Calculated properties

We ran hybrid DFT (HSE06) on β-beryllium nitride (remark: without LO-TO splitting) and found that its ω<sub>max</sub>(Γ) is 1135 cm-1.
When strontium metaphosphate [#162] is calculated with DFT (r2SCAN), the low-frequency dielectric constant is 9.1.
When magnesium germanium nitride [#156] is calculated with DFT (r2SCAN), the bulk elastic modulus is 146 GPa.
We ran DFT (PBEsol) on ordered Ga<sub>0.2</sub>Al<sub>0.8</sub>P [#44] and found that its lowest zone-centre optic mode frequency (negative when imaginary) is 90.08 cm-1, its average electronic part of the relative permittivity is 8.733, its isotropic average of the lattice thermal conductivity tensor at 300 K is 36.51 W/(m K), its average κ<sub>L</sub> at 300 K (isotopically pure) is 37.09 W/(m K) and its mean long-wavelength refractive index is 2.955.
We ran DFT (PBEsol) on Fe<sub>6</sub>Co<sub>2</sub>NiPd<sub>3</sub> [#12] and found that its mixing energy relative to Fe<sub>2</sub>NiPd and Fe<sub>2</sub>CoPd in the Cmmm structure is 1.911 meV atom⁻¹, its ν<sub>VRH</sub> is 0.324, its polycrystalline P-wave velocity is 5.782 km s⁻¹, its transverse sound velocity v<sub>t</sub> of the polycrystalline aggregate is 2.953 km s⁻¹ and its Debye temperature from elastic wave velocities is 429.4 K.
When ZrTi2Se6 [R-3] is calculated with r²SCAN+D3(BJ) (remark: without LO-TO splitting), the ω<sub>max</sub>(Γ) is 286 cm-1.
We ran hybrid DFT (HSE06) on SrRuSn3 [I4mm] and found that its density of states within about 0.2 eV of the Fermi energy is 0.602 states/eV per atom.
We ran r²SCAN+D3(BJ) on CaLaSi<sub>2</sub> [#63] (lattice fixed to that of BaLaSi<sub>2</sub>) and found that its theoretical band-gap energy is 0.00 eV.
When ZrTi<sub>2</sub>W [#123] is calculated with DFT (LDA), the density of states within about 0.2 eV of the Fermi energy is 1.549 states/eV per atom and the Fermi velocity averaged over the Fermi surface is 3.137 10⁵ m/s.
We ran r²SCAN+rVV10 on ordered Ga<sub>0.5</sub>Al<sub>0.5</sub>Sb [#10] (remark: doubtful: the gap is so narrow that the bands may be crossed or inverted) and found that its theoretical smallest direct gap is 0.222 eV.
We ran BLYP on MgRhGa [#189] and found that its cell volume per atom is 17.4 Å³ per atom.
When CsNaMg<sub>2</sub>Sb<sub>2</sub> [#164] is calculated with DFT (r2SCAN), the CBM effective mass is 0.32 m_0.